According to r2SCAN+rVV10, PaPbLi2Cl8 [P-1, No. 2] has a n(Cl 3p) per atom summed over filled states of 5.4 and a normalized first moment of the occupied Cl 3p projected density of states about the VBM of -3.93 eV.
At the DFT-r2SCAN level, RhNi4Sc5 [P4/mmm, No. 123] shows a Vzz at the Rh nucleus of 2.14 ×10²¹ V/m² and an asymmetry parameter of the electric field gradient at Rh of 0.00.